Simulation summary

Q: What does r2SCAN+rVV10 give for NaLa2CuS4 [Cmcm]?
A: The Cu–S nearest-neighbor distance is 2.33 Å, the La–S nearest-neighbor distance is 2.80 Å and the Na–S nearest-neighbor distance is 3.08 Å.

Q: What does r2SCAN+rVV10 give for As4S4 (tetraarsenic tetrasulfide) [C2/c]?
A: The As–S nearest-neighbor distance is 2.23 Å.

Q: What does r²SCAN give for Pd2ScSi2 [P4/nmm]?
A: The Pd–Si nearest-neighbor distance is 2.34 Å and the Sc–Si nearest-neighbor distance is 2.99 Å.

Q: What does r²SCAN give for Y5Si3 [P63/mcm]?
A: The Y–Si nearest-neighbor distance is 2.91 Å.

Q: What does r²SCAN give for NdCdPO [R-3m]?
A: The Nd–O nearest-neighbor distance is 2.32 Å and the Cd–P nearest-neighbor distance is 2.55 Å.

Q: What does r²SCAN give for Cu3Ag6F14 [P3]?
A: The Cu–F nearest-neighbor distance is 1.87 Å and the Ag–F nearest-neighbor distance is 2.34 Å.

Task: estimate the r2SCAN+U result for Fe5Sr5O14 [Pmmm].
Answer: Fe–O nearest-neighbor distance 1.84 Å and Sr–O nearest-neighbor distance 2.62 Å

Q: What does r²SCAN give for Sn4Ir3MgSr2 [P-4m2]?
A: The Ir–Sn nearest-neighbor distance is 2.64 Å, the Mg–Sn nearest-neighbor distance is 2.77 Å and the Sr–Sn nearest-neighbor distance is 3.46 Å.

Q: What does r2SCAN+rVV10 give for C13H11N3O2S [P-1]?
A: The C–H nearest-neighbor distance is 1.08 Å, the shortest N–N bond length is 1.28 Å, the C–N nearest-neighbor distance is 1.37 Å, the shortest C–C bond length is 1.38 Å and the O–S nearest-neighbor distance is 1.43 Å.

Q: What does r2SCAN+U give for A-site-ordered perovskite Fe4Cu3GdO12?
A: The Cu–O nearest-neighbor distance is 1.87 Å, the Fe–O nearest-neighbor distance is 1.99 Å and the Gd–O nearest-neighbor distance is 2.59 Å.

Q: What does r²SCAN give for GaLa2Ge [P21/m]?
A: The Ga–Ge nearest-neighbor distance is 2.64 Å and the La–Ge nearest-neighbor distance is 3.20 Å.

Q: What does r²SCAN give for GaCuPt [C2/m]?
A: The Pt–Ga nearest-neighbor distance is 2.50 Å and the shortest Cu–Cu bond length is 2.60 Å.